{"formula": "zircon-type hafnium silicate", "case": "B_Si–V_O, charge 0, spin 1/2, about Cs symmetry, nucleus: Si with 4 O at 1.62 to 1.64 Å, 2.95 Å from the atom with the most spin", "xc": "PBEsol on HSE06 geometries", "local spin population from Voronoi analysis [electrons]": 0.008}
{"formula": "amorphous In-Ga oxide (In:Ga = 2:1)", "case": "Ga atom (bonded to 5 O; 2.82 Å from the defect) at an O vacancy holding one H (charge +1; as H on metal; the missing O was bonded to 1 In and 2 Ga; nearest metals In at 1.6 Å, Ga at 1.9 Å, Ga at 3.2 Å, In at 3.2 Å and Ga at 3.3 Å)", "xc": "r2SCAN", "remark": "not checked against measurements; a learned potential made the glass; includes a lasting rearrangement of the glass; without the cell's charged background, about 0.2 eV higher per unit of positive charge; with the core hole its sign may differ", "Ga 1s binding energy shift in the initial-state approximation, relative to the Ga mean in the pristine film [eV]": -0.10, "initial-state Ga 1s core-level shift (CLS) from the same atom's binding energy in the pristine structure [eV]": -0.26}
{"formula": "bond scission of adsorbed IrO2 that gives IrO* and O* on iridium (100)", "xc": "RPBE//rev-vdW-DF2", "remark": "this method puts whole depositions too far uphill", "reaction energy at infinite separation of the adsorbed species [eV]": -0.90}
{"formula": "bare Ru(0001)", "case": "band of the W-F stretch of F bonded to W (one mode per cell) at the reacting site after the step WF4* → WF3* + F* (earlier: WF6 dissociates at its bond to F, then the fragment gives F to the face), 1.0 nm² cell", "xc": "PBEsol", "remark": "not checked against measurements; the product may have lower forms", "IR intensity per cell with the field normal to the surface [km/mol]": 90}
{"formula": "reaction Ni(tmeda)Cl2* + O* → Ni(CH3N(CH3)CH2CHN(CH3)CH3)Cl2* + OH* on Ni(111)", "case": "tmeda: tetramethylethylenediamine", "xc": "RPBE//rev-vdW-DF2", "remark": "this method puts whole depositions too far uphill", "reaction energy at infinite separation of the adsorbed species [eV]": 0.16}
{"formula": "the gas-phase protolysis Si(OCH3)3(OH) + H2O → Si(OCH3)2(OH)2 + CH3OH", "xc": "PBE0-D3(BJ)//ωB97X-D3(BJ)", "298 K reaction enthalpy [kJ/mol]": 2.4}
{"formula": "bare Cu(111)", "case": "Ga atom (in BrGa; bonded to Br, and to 3 Cu of the surface) of reacted GaBr3 (split into BrGa (on Cu) and 2 × Br (on Cu)), coverage 1.14 per nm²", "xc": "r²SCAN ΔSCF on r²SCAN+rVV10 geometries", "remark": "its lab check passed, but had no case like this; its calibration, in a metal, may not carry over; other products may be lower", "Ga 2p3/2 BE (vs. EF, one-point calibration to experiment) [eV]": 1116.86}
{"formula": "amorphous indium gallium oxide with an atomic In:Ga ratio of 1:5", "case": "In atom (bonded to 6 O; 2.78 Å from the defect) at interstitial H (charge +1; as a hydroxyl; nearest metals Ga at 2.4 Å, Ga at 2.6 Å, Ga at 2.7 Å, In at 2.8 Å and In at 2.9 Å)", "xc": "r2SCAN", "remark": "such values missed their lab check, which had only other elements; a learned potential made the glass; the sign means little, as η is near 1", "¹¹⁵In quadrupolar coupling constant C_Q [MHz]": 230, "η (EFG)": 0.92}
{"formula": "zinc blende ZnS", "sg": "F-43m, No. 216", "case": "P_S, charge +3, C1 symmetry, local vibrational mode: the 2nd highest of 4 found about its light atoms, mainly a stretch of S-P", "xc": "RPBE at r²SCAN's lattice", "remark": "the defect has a further local mode, which wasn't calculated; the cell may be too small", "harmonic frequency calculated in the 64-atom host supercell with one k-point [cm^-1]": 402}
{"formula": "titanium carbide", "sg": "Fm-3m, No. 225", "case": "Ir_Ti, rich limits set by the pure elements or spontaneous vacancies, ignoring other compounds", "xc": "RPBE on r²SCAN geometries", "remark": "not checked against measurements", "solution energy of Ir under Ti-rich conditions, relative to bulk Ir [eV]": 2.27, "solution energy of Ir under C-rich conditions, relative to bulk Ir [eV]": 1.77}
{"formula": "a-Si2N2O with coverages of 1.7 nm⁻² for NH2, 3.4 nm⁻² for OH and 3.4 nm⁻² for NH", "case": "etch step (*N)(*O)2Si(NH2) + HF(g) + NH3(g) → (*O)2SiF(NH2) + *NH + NH3(g) (HF breaking the Si-N back bond, with NH3 as the proton's relay), at the Si that starts bonded to O at 1.63, O at 1.64, N at 1.71 and N at 1.72 Å, whose 1.72 Å bond breaks, 1.18 nm² cell", "xc": "RPBE//r²SCAN+rVV10", "remark": "not checked against measurements; a proton is already shared or passed in the adsorbed state; one patch of a glass that a learned potential made; one site of one small amorphous model; other bonds change too; the surface is metastable, as it has a lower form", "pre-reaction coadsorption energy of the two molecules (negative values indicate binding) [eV]": -0.78}
{"formula": "the reaction SiH2Cl2* → SiH2Cl* + Cl* on Ni/Si-terminated NiSi(111) precovered with 1.9 Me-amd per nm²", "case": "1.54 nm² cell, Me-amd: N,N'-dimethylacetamidinate", "xc": "harmonic transition-state theory on rev-vdW-DF2", "remark": "this method missed its lab check on clean surfaces' barriers; the layer rearranges into a higher form than its reference, and a lower one may exist; the search may have missed a lower arrangement of the layer; getting through the layer probably has a higher barrier; an earlier saddle may be higher", "log10 of the site-normalized backward rate constant in s⁻¹ at unit coverages, 300 °C": 3.2}
{"formula": "the reaction CH3C(CH2)OH* → CH3C(CH)OH* + H* on Pt(111)", "xc": "optB88-vdW//rev-vdW-DF2", "remark": "the same calculation in rev-vdW-DF2 missed its lab check", "forward activation barrier from the adsorbed reactant [eV]": 0.80, "transition-state energy relative to the gas-phase reactant [eV]": -0.71}
{"formula": "amorphous In-Ga-Zn oxide (In:Ga:Zn = 2:1:1)", "case": "O atom (of a hydroxyl; neighbours Zn at 2.04 Å (which has 4 O), In at 2.19 Å (5 O), In at 2.48 Å (6 O); H at 0.981 Å; 0.98 Å from the defect) at interstitial H (charge -1; as a hydroxyl; nearest metals Zn at 2.6 Å, In at 2.7 Å, In at 3.0 Å, In at 3.1 Å and In at 3.1 Å)", "xc": "LAK on r²SCAN geometries", "remark": "such values missed their lab check; a learned potential made the glass; metals trap two of the electrons, and in HSE06 such forms are almost never as stable as charge +1; includes a lasting rearrangement of the glass", "¹⁷O quadrupole coupling constant (C_Q) [MHz]": -5.59, "η (EFG)": 0.30}
{"formula": "wurtzite BeO", "sg": "P63mc", "case": "Na migration by the vacancy mechanism, path: the lowest for long-range travel within one plane, on Be's site, paired with a vacancy of Be, charge -3", "xc": "PBEsol", "remark": "the pair may not be bound; not checked against measurements", "migration energy [eV]": 1.85, "activation volume for migration (positive when the barrier increases with pressure) [Å3]": 1.9, "strain derivative of the migration barrier for biaxial strain in the (001) plane (tensile positive) [meV/%]": -89, "smallest signed change in migration barrier per unit tensile strain over all orientations, uniaxial stress along [100] [meV/%]": -81, "max. dE_m/dε over orientations (uniaxial stress ∥ [100], tensile ε > 0) [meV/%]": 5}
{"formula": "β-Si3N4(0001) functionalized with NH2 at 6.0/nm² and NH at 6.0/nm²", "case": "band of the bend of NH bonded to two Si (2 modes per cell) at the reacting site before the step N-H* + SiHCl3 → N-SiHCl2* + HCl, 1.5 nm² cell", "xc": "PBEsol", "remark": "not checked against measurements", "IR intensity per cell with the field normal to the surface [km/mol]": 17}
{"formula": "amorphous SiO2 with 4.1 OH per nm²", "case": "band of the rock of CH2 bonded to C and N (the lower in wavenumber of 2 such; 2 modes per cell) at the reacting site after the step O-H* + SiMe3(NC4H8) → O-SiMe2(NC4H8)* + CH4, 1.5 nm² cell", "xc": "r²SCAN+rVV10", "remark": "such values missed their lab check in r2SCAN+rVV10; one small patch, and a learned potential made the glass; the product may have lower forms", "harmonic wave number of the lowest-energy mode in the band [cm^-1]": 964, "upper end of the band's harmonic frequency range [cm^-1]": 973}
{"formula": "adsorbate-free hexagonal La2O3(0001)", "case": "C atom (bonded to 2 H, C and S) of intact adsorbed EtSH, coverage 0.83 per nm²", "xc": "PBEsol ΔSCF on r²SCAN+rVV10 geometries", "remark": "its lab check passed, but had no case like this; at best metastable, as a reacted form is lower; a little less sure, as it converged slowly", "C 1s binding energy (referenced to the vacuum level of the adsorbate-free surface, calibrated to one measured line) [eV]": 290.59}
{"formula": "HZO", "sg": "Pc, No. 7", "case": "Al_Hf–Ga_Hf, polar orthorhombic phase, Hf and Zr in alternate (001) planes, charge -1, spin 1/2, about C1 symmetry, nucleus: Al with 6 O at 1.85 to 2.04 Å, part of the defect, 1.85 Å from the atom with the most spin", "xc": "r²SCAN on HSE06 geometries", "remark": "this charge is never the stable one; the isotropic part lacks core polarization", "a_iso(²⁷Al) [MHz]": -28.4, "²⁷Al dipolar hyperfine coupling b (A∥ = a_iso + 2b) [MHz]": 1.14}
{"formula": "Ti diffusion along the Σ3 (111)[1-10] symmetric tilt grain boundary in bcc W", "xc": "RPBE", "remark": "the same calculation in r2SCAN missed its lab check", "migration energy of the substitutional titanium–tungsten vacancy complex along [1-10] [eV]": 1.80, "migration energy of the substitutional titanium–tungsten vacancy complex along [11-2] [eV]": 1.80, "migration energy of the Ti interstitial or interstitialcy along [1-10] [eV]": 1.47, "migration energy of the Ti interstitial or interstitialcy along [11-2] [eV]": 1.47}
{"formula": "Ge(110), with one H on each top Ge atom", "case": "etch step (*Ge)(*GeH)2Ge• + SF4(g) → (*Ge)(*GeH)2GeF + SF3(g) (the dangling bond taking F from SF4), 1.36 nm² cell", "xc": "HSE06-D3(BJ)//r²SCAN+rVV10", "remark": "this method missed its lab check on barriers; semilocal DFT tends to lower or remove radicals' barriers", "E_act (adsorbed reactants → TS) [eV]": 0.56, "ΔETS vs. isolated reactants [eV]": 0.26, "maximum energy increase from any state to any later state along the reaction path, counting desorption [eV]": 0.56}
{"formula": "aqueous cleavage of the Si-N bond of Si(OSi(OH)3)(OH)2-NHSiH3 (a cluster model of nitride with silica on it) by F⁻ with NH4⁺", "case": "3 further explicit waters, etchant at 1 mol/L, its parts already together, associative path", "xc": "ωB97M-V/SMD//B3LYP-D4", "remark": "this method missed its lab check; the change with temperature is unreliable; ωB97M-V's Si-N barriers are far below those from measured etch rates", "effective activation Gibbs energy at 80 °C (maximum rise above the lowest preceding minimum, reactants included) [kJ/mol]": 51.5, "log10 of the Eyring rate constant per bond (s⁻¹) at 80 °C and 1 M preassociated etchant": 5.2}
{"formula": "single Mn atom adsorbed at an A-type, square-microfaceted step of Re(0001)", "xc": "transition-state theory on RPBE with r²SCAN+rVV10's prefactor", "remark": "the same calculation in r2SCAN+rVV10 missed its lab check on barriers; functionals disagree on its spin; only a scale, as the barrier is under 3 kT", "per-path rate constant for adatom hopping on the terrace at 25 °C [s⁻¹]": 3.9e+11, "per-path rate constant for adatom hopping on the terrace at 100 °C [s⁻¹]": 5.1e+11, "per-path rate constant for adatom hopping on the terrace at 250 °C [s⁻¹]": 6.8e+11, "per-path rate constant for adatom hopping on the terrace at 400 °C [s⁻¹]": 8e+11}
{"formula": "Pd substituted for Cu at the (211) twin boundary of θ-phase CuAl2", "case": "substituting for Cu 3.1 Å from the boundary plane, one solute atom per 0.74 nm²", "xc": "r2SCAN", "remark": "not checked against measurements", "ΔE_seg from a substitutional site in bulk CuAl2 (negative = attractive) [eV]": -0.12}
{"formula": "pristine α-Al2O3(1-102)", "case": "ordered monolayer of the sulfonic acid C18H38O3S (R-SO3H → RSO3* + H*, R = octadecyl, H* on a surface anion)", "xc": "r²SCAN+rVV10 on rev-vdW-DF2 geometries", "remark": "not checked against measurements; a small difference, which magnifies errors", "incremental reaction energy per added molecule (2.74 → 4.11 nm⁻², negative if exothermic) [eV]": -5.5}
{"formula": "a Ge vacancy with added 3 H near the interface of pseudomorphic Si0.5Ge0.5 on Si(001)", "case": "3.5 Å into the Si0.5Ge0.5 from interface 1", "xc": "HSE06", "remark": "one site in one model", "total spin magnetization in charge state -1 [Bohr magnetons]": 0.00}
{"formula": "amorphous phase of In-Ga-Zn-O with 1:3:6 cation stoichiometry", "case": "O atom (bonded to 2 In, 1 Ga and 1 Zn; 2.68 Å from the defect) at an O vacancy holding two H (charge 0; as two H on metals; the missing O was bonded to 3 In and 1 Zn; nearest metals Zn at 2.3 Å, In at 2.3 Å, In at 2.4 Å, In at 2.5 Å and In at 3.0 Å)", "xc": "LAK on r²SCAN geometries", "remark": "such values missed their lab check; a learned potential made the glass", "¹⁷O quadrupole coupling constant (C_Q) [MHz]": 2.65}
{"formula": "the reaction Ta(CH3)(NH3)Cl2* → Ta(NH3)Cl2* + CH3* on N-terminated ε-TaN(10-11)", "xc": "RPBE//rev-vdW-DF2", "remark": "this method puts whole depositions too far uphill", "reaction energy at infinite separation of the adsorbed species [eV]": -0.54}
{"formula": "polar orthorhombic (Pca21) HfO2 with Ca on 6.25% of the cation sites and Ta on 12.5% of the cation sites", "case": "stress-free, one quasi-random Hf26Ta4Ca2O64 cell, uniform polarization reversal with the polar and spacer layers swapping roles", "xc": "LDA", "remark": "not checked against measurements", "ΔE between final and initial polarization states, E_final − E_initial, with dopants kept on their original sites [meV per formula unit]": 3.9, "c-axis spontaneous polarization, half the polarization change on switching [μC/cm²]": 56.3}
{"formula": "BN", "sg": "F-43m", "case": "C on B's site next to C on B's site, charge -1, spin 1/2, about C1 symmetry, nucleus: B with 4 N at 1.55 to 1.61 Å, 2.65 Å from the atom with the most spin", "xc": "PBEsol on HSE06 geometries", "remark": "this charge is never the stable one", "¹¹B Fermi contact term A_iso [MHz]": 18.9, "b(¹¹B) (A∥ = a + 2b) [MHz]": 2.01, "local spin population from Voronoi analysis [electrons]": 0.018}
{"formula": "zinc-blende GaAs", "sg": "F-43m", "case": "Zn on Ga's site next to a vacancy of As, charge +1, spin 1/2, about Cs symmetry, nucleus: Zn with 3 As at 2.39 Å, part of the defect, 4.26 Å from the atom with the most spin", "xc": "HSE06", "remark": "this charge is never the stable one; the isotropic part lacks core polarization", "isotropic part of the zinc-67 hyperfine coupling [MHz]": 1.08, "Zn-67 anisotropic HFCC A_dip (A∥ = A_iso + 2A_dip) [MHz]": 0.94}
{"formula": "MgZnO2 (Pmc21) with Ta replacing 6.25% of the Zn atoms, i.e. 1.3×10²¹ Ta atoms per cm³", "case": "ordered alloy, periodic array of neutral dopants, at the undoped r2SCAN lattice, site symmetry m, no spin-orbit coupling", "xc": "HSE06 on r²SCAN geometries", "remark": "not checked against measurements; another form is close in energy, and other methods may prefer it; its carriers are neither clearly free nor bound", "mean energy of the second-lowest Ta d level in the conduction band relative to the VBM [eV]": 6.43, "second-lowest Ta d resonant band minimum in the conduction band relative to the VBM [eV]": 6.24, "top of the second-lowest Ta d-derived conduction-band level, measured from the valence band maximum [eV]": 6.63, "occupancy of the next-lowest Ta d level in the conduction band [%]": 0.0, "Ta character of the second-lowest Ta d resonance in the conduction band [%]": 49}